r²SCAN+rVV10 gives Hf-substituted perovskite SrTiO3 (1 Hf on Ti sites per 4 formula units) (P1 film in (111) orientation, strained 0% along both in-plane directions) (remark: not checked against measurements; for one orientation of the dopants) a strain energy E_strain relative to the zero-stress cell of 1.5 meV per formula unit and a ½(σ11 + σ22) in the film plane (positive when tensile) of 0.1 GPa.

r²SCAN+rVV10 gives rutile TiO2 with 1 Ti replaced by Ge in a supercell of 8 formula units ((101) epi layer, fully strained to IrO2, sp. gr. P-1) (remark: not checked against measurements) a strain energy E_strain relative to the zero-stress cell of 5.4 meV per formula unit, a ½(σ11 + σ22) in the film plane (positive when tensile) of -1.4 GPa, an in-plane lattice-mismatch strain via basal parameter a (negative if compressive) of -1.98 % and an imposed in-plane lattice strain via the c-axis length (+ = tensile) of 7.33 %.

r²SCAN+rVV10 gives rutile TiO2 ((111) film strained 25% of the way to the lattice of RhO2, space group C2/m) (remark: not checked against measurements; its symmetry isn't settled) a strain energy E_strain relative to the zero-stress cell of 1.6 meV per formula unit, a ½(σ11 + σ22) in the film plane (positive when tensile) of -1.1 GPa, an in-plane lattice-mismatch strain via basal parameter a (negative if compressive) of -0.61 % and an imposed in-plane lattice strain via the c-axis length (+ = tensile) of 1.14 %.

PBEsol gives LaAlO3 in its perovskite form (Imma-symmetry film with +3% equibiaxial strain in the (001) plane) (remark: not checked against measurements) a strain energy E_strain relative to the zero-stress cell of 94.0 meV per formula unit and a ½(σ11 + σ22) in the film plane (positive when tensile) of 9.2 GPa.

LDA gives the Ruddlesden-Popper phase Ba3Hf2O7 ((001) layer biaxially strained by 0%, I4/mmm space group) (remark: not checked against measurements) a strain energy E_strain relative to the zero-stress cell of 0.0 meV per formula unit and a ½(σ11 + σ22) in the film plane (positive when tensile) of 0.0 GPa.

r²SCAN+rVV10 predicts that SrSnO3 in its perovskite form (coherent (001) layer, biaxial misfit strain um = +1%, Pnma phase) (remark: not checked against measurements) has a strain energy E_strain relative to the zero-stress cell of 11.1 meV per formula unit and a ½(σ11 + σ22) in the film plane (positive when tensile) of 2.8 GPa.

LDA gives a rutile TiO2 supercell (8 formula units) containing 1 oxygen vacancy and 1 Mg substituting for Ti (most energetically favorable configuration examined, (110) film epitaxially constrained to the RuO2 lattice, symmetry P1) (remark: not checked against measurements; for one orientation of the dopants) a strain energy E_strain relative to the zero-stress cell of 60.4 meV per formula unit, a ½(σ11 + σ22) in the film plane (positive when tensile) of 1.0 GPa, an in-plane lattice-mismatch strain via basal parameter a (negative if compressive) of -2.95 % and an imposed in-plane lattice strain via the c-axis length (+ = tensile) of 4.24 %.

r²SCAN+rVV10 predicts that Ba-substituted perovskite SrTiO3 (3 Ba on Sr sites per 4 formula units) (lowest arrangement found, (001) film at -1% biaxial strain, space group Pm) (remark: not checked against measurements; functionals give different space groups; for one orientation of the dopants) has a strain energy E_strain relative to the zero-stress cell of 5.8 meV per formula unit and a ½(σ11 + σ22) in the film plane (positive when tensile) of -1.5 GPa.

r²SCAN+rVV10 gives a rutile TiO2 supercell (8 formula units) containing 1 oxygen vacancy and 2 Sc substituting for Ti (lowest arrangement found, (110) film clamped to the lattice of RuO2, space group Imm2) (remark: not checked against measurements; for one orientation of the dopants) a strain energy E_strain relative to the zero-stress cell of 53.4 meV per formula unit, a ½(σ11 + σ22) in the film plane (positive when tensile) of -6.6 GPa, an in-plane lattice-mismatch strain via basal parameter a (negative if compressive) of -3.69 % and an imposed in-plane lattice strain via the c-axis length (+ = tensile) of 1.68 %.

PBEsol gives LaLuO3 in its perovskite form ((001) layer biaxially strained by -1%, P21/m space group) (remark: not checked against measurements) a strain energy E_strain relative to the zero-stress cell of 12.7 meV per formula unit and a ½(σ11 + σ22) in the film plane (positive when tensile) of -2.8 GPa.

r²SCAN+rVV10 gives SrTiO3 in its perovskite form ((001) film at +0.5% biaxial strain, space group Ima2) (remark: not checked against measurements; its symmetry isn't settled) a strain energy E_strain relative to the zero-stress cell of 1.9 meV per formula unit and a ½(σ11 + σ22) in the film plane (positive when tensile) of 1.2 GPa.

LDA predicts that CaZrO3 in its perovskite form ((111) layer biaxially strained by -2%, P21/c space group) (remark: not checked against measurements) has a strain energy E_strain relative to the zero-stress cell of 35.5 meV per formula unit and a ½(σ11 + σ22) in the film plane (positive when tensile) of -4.8 GPa.